Calculated properties

Within r2SCAN meta-GGA, NiSn₈Sr₄ (Pmm2) is found to have an orbital-resolved DOS at EF for Sr 4d (eV⁻¹ per Sr atom) of 0.42, an orbital-resolved DOS at EF for Ni 3d (eV⁻¹ per Ni atom) of 0.47, an orbital-resolved DOS at EF for Sn 5s (eV⁻¹ per Sn atom) of 0.062 and an orbital-resolved DOS at EF for Sn 5p (eV⁻¹ per Sn atom) of 0.48. BaF₄Mn (I4₁/amd) was studied in r²SCAN+U, where its heat of formation equals -3.48 eV atom⁻¹.